DFT results

Zr5In in Cmmm, (100) surface, 6.6 Å film by HSE12s (remark: doubtful: it includes the strain energy of another functional's geometry) → surface energy 1.65 J/m2
Ta4W5 in I4/mmm, (101) surface, 12.1 Å film by PBEsol → surface energy 3.64 J/m2
Au4Cu in I4/mmm, (101) surface, 8.5 Å film by r2SCAN → surface energy 1.16 J/m2; vs experiment: Cu0.2Au0.8 (alloy): mean surface energy 1.14 J/m² (1123 K)
cubic Fr2NaAsBr6 in #225, (110) surface plane, film thickness 11.7 Å by GAM (remark: doubtful: it includes the strain energy of another functional's geometry) → surface energy 0.13 J/m2
tetragonal Ta4Ru in #87, (110) surface plane, film thickness 10.2 Å by r2SCAN+D3(BJ)-ATM → surface energy 3.62 J/m2
Ca2CuO3 in Immm, (100) surface, 8.1 Å film by SevenNet-0 (machine-learned potential) → surface energy 1.32 J/m2
KO in Cmce, (110) surface, 9.6 Å film by LDA (remark: doubtful: it includes the strain energy of another functional's geometry) → surface energy 0.47 J/m2
cubic Nb2MoCo in #225, (110) surface plane, film thickness 4.4 Å by SevenNet-l3i5 (machine-learned potential) → surface energy 1.64 J/m2
monoclinic NbWMo in #12, (100) surface plane, film thickness 7.8 Å by HSE06 (remark: doubtful: it includes the strain energy of another functional's geometry) → surface energy 3.49 J/m2
hexagonal MgScAu2 in #194, (10-10) surface plane, film thickness 11.8 Å by HSEsol (remark: doubtful: it includes the strain energy of another functional's geometry) → surface energy 1.70 J/m2
trigonal Mg2HgZnS4 in #156, (11-20) surface plane, film thickness 8.0 Å by r2SCAN → surface energy 0.46 J/m2
Au3Ag2Sn3 in P63/mcm, (10-11) surface, 11.2 Å film by HSE06 (remark: doubtful: it includes the strain energy of another functional's geometry) → surface energy 0.54 J/m2
rhombohedral PtAg2Cu3 in #160, (11-20) surface plane, film thickness 5.4 Å by HSE06 (remark: doubtful: it includes the strain energy of another functional's geometry) → surface energy 1.31 J/m2
triclinic CuTa2O6 (copper(II) tantalate) in #2, (100) surface plane, film thickness 14.6 Å by MACE-MPA-0 (machine-learned potential) (remark: not the ground state) → surface energy 0.73 J/m2
CoCu4Al5 in C2/m, (010) surface, 8.0 Å film by r2SCAN → surface energy 1.61 J/m2
Mn2Ga2Sn in P-3m1, (0001) surface, 14.9 Å film by vdW-DF-C09 (remark: doubtful: it includes the strain energy of another functional's geometry) → surface energy 1.86 J/m2
tetragonal Nb5Mo in #123, (110) surface plane, film thickness 6.9 Å by HISS (remark: doubtful: it includes the strain energy of another functional's geometry) → surface energy 2.61 J/m2
Ga8Sn in I4/mmm, (110) surface, 12.3 Å film by SevenNet-0 (machine-learned potential) → surface energy 0.33 J/m2
corundum-type gallia, (0001) surface plane, film thickness 9.0 Å by LDA → surface energy 1.36 J/m2
Cs2TlVSe4 in I-42m, (100) surface, 12.7 Å film by r2SCAN+D3(BJ) → surface energy 0.26 J/m2
SrZnSn2 in P21/m, (010) surface, 6.8 Å film by HSE06 (remark: doubtful: it includes the strain energy of another functional's geometry) → surface energy 0.63 J/m2
trigonal CsRbPtC2 in #156, (11-20) surface plane, film thickness 8.2 Å by rev-vdW-DF2 (remark: doubtful: it includes the strain energy of another functional's geometry) → surface energy 0.42 J/m2
Sc3Ir2Sn in P4/mmm, (110) surface, 8.8 Å film by r2SCAN → surface energy 1.45 J/m2
tetragonal Ta8Ni in #139, (110) surface plane, film thickness 20.2 Å by r2SCAN → surface energy 2.78 J/m2
trigonal Ca6Sn2O in #164, (10-11) surface plane, film thickness 12.3 Å by LDA (remark: doubtful: it includes the strain energy of another functional's geometry) → surface energy 0.86 J/m2
monoclinic FePd6Zn5 in #12, (100) surface plane, film thickness 6.5 Å by HSE06 (remark: doubtful: it includes the strain energy of another functional's geometry) → surface energy 1.23 J/m2
Ba4Sr2Ca3 in C2/m, (100) surface, 9.4 Å film by PBEsol → surface energy 0.44 J/m2
monoclinic BaPt2GeBi in #11, (010) surface plane, film thickness 9.3 Å by HISS+SOC (remark: doubtful: it includes the strain energy of another functional's geometry) → surface energy 0.68 J/m2
B19′ TiPd, (010) surface plane, film thickness 11.3 Å by MS-PBEl (remark: doubtful: it includes the strain energy of another functional's geometry) → surface energy 1.91 J/m2
trigonal Y2CF2 in #164, (11-20) surface plane, film thickness 9.1 Å by HSE03+SOC (remark: doubtful: it includes the strain energy of another functional's geometry) → surface energy 1.58 J/m2
tetragonal LaRuCoB2 in #119, (100) surface plane, film thickness 11.3 Å by r2SCAN → surface energy 2.24 J/m2
trigonal Hf2NbC3 in #164, (10-10) surface plane, film thickness 11.1 Å by r2SCAN+SOC (remark: doubtful: it includes the strain energy of another functional's geometry) → surface energy 3.69 J/m2